DFT results

r2SCAN meta-GGA gives V_O near the SiO2/Si0.75Ge0.25(001) interface, Si0.75Ge0.25 strained to Si (2-coordinated site (all Si) in amorphous SiO2, 0.4 Å away from interface 1) (remark: one site in one model; one charge is only metastable; the same calculation in HSE06 missed its lab check) a thermodynamic charge transition level ε(+2/+1) referenced to the Si0.75Ge0.25 valence band maximum of -0.29 eV, a thermodynamic charge transition level ε(+2/0) referenced to the Si0.75Ge0.25 valence band maximum of -1.59 eV and a thermodynamic charge transition level ε(+1/0) referenced to the Si0.75Ge0.25 valence band maximum of -2.89 eV.
HSE06 hybrid DFT gives interstitial H near the interface of pseudomorphic Si on Si0.75Ge0.25(001) (d = 6.8 Å into Si from interface 1, 2-fold Si coordination for q = +1, 1-fold for q = -1) (remark: one site in one model; a metastable level; its depth differs with its charge; this method missed its lab check) a thermodynamic charge transition level ε(+1/0) referenced to the Si0.75Ge0.25 valence band maximum of 0.70 eV, a depth of the (+1/0) level below the Si0.75Ge0.25 conduction band minimum of 0.31 eV, an E(+1/0) − EV, with EV of Si of 0.86 eV and a (+1/0) charge transition level below the CBM of Si of 0.12 eV.